{"formula": "K2NiF4-type CaNdAlO4", "sg": "I4mm", "xc": "PBEsol, fully quasi-harmonic", "mean linear thermal expansion coefficient at room temperature (full QHA, PBEsol) [×10⁻⁶ K⁻¹]": 12.7}
{"formula": "half-Heusler ZrRuTe", "xc": "r²SCAN+rVV10, averaged at 300 K", "average hole effective mass [m_e]": 0.75}
{"formula": "tetragonal Zn2PCl", "sg": "P-4m2", "xc": "r²SCAN+rVV10", "E_f [eV per atom]": -0.67}
{"formula": "trigonal ThTi2O6", "sg": "P-31m", "xc": "HSE06 hybrid DFT", "calculated bandgap [eV]": 4.87}
{"formula": "tetragonal ErOBr", "sg": "P4/nmm", "xc": "r²SCAN+rVV10", "E_f [eV per atom]": -3.32}
{"formula": "IrSi3As3", "sg": "Cm", "xc": "r²SCAN+rVV10", "static dielectric constant ε_0": 17.3}
{"formula": "cubic Cs2LiYF6", "sg": "Fm-3m", "xc": "DD-r²SCANH with spin-orbit coupling", "minimum direct energy gap less the fundamental gap with the dielectric-dependent hybrid DD-r²SCANH [eV]": 0.00}
{"formula": "tetragonal NaLi2Sb", "sg": "I-4m2", "xc": "a fit to the RPA's screening (on r²SCAN's bands)", "screening wave vector [Å⁻¹]": 1.07}
{"formula": "Ta6BeGe", "sg": "Pm-3", "xc": "r2SCAN meta-GGA", "E_f [eV per atom]": -0.01}
{"formula": "Li3LaBi2", "sg": "P-3m1", "xc": "r²SCAN+rVV10", "density [g/cm^3]": 6.60, "decomposition energy (negative if stable) [meV per atom]": -32, "atomisation energy per atom [eV per atom]": 3.25}
{"formula": "Hg3RhSe2F5", "sg": "Cm", "xc": "the Bethe-Salpeter equation (on r²SCAN's bands)", "Bethe-Salpeter binding energy E_b of the first singlet exciton [eV]": 0.967, "ΔE_ST [meV]": 541.9}
{"formula": "hexagonal LaPtSb", "sg": "P6_3mc", "xc": "linear response in r²SCAN", "electron-phonon coupling constant λ (r2SCAN)": 0.21}